Calculated properties

When one hydrogen atom introduced into the amorphous W2N structure (ensemble average over cells) is calculated with r2SCAN on a learned potential's geometries (remark: a learned potential made the glass), the mean hop length along the easiest endless path is 1.4 Å.